DFT results

When TiRu3C in Pm-3m (on the lattice of ZrRu3C) is calculated with r2SCAN (remark: without LO-TO splitting), the ω_max(Γ) is 488 cm-1.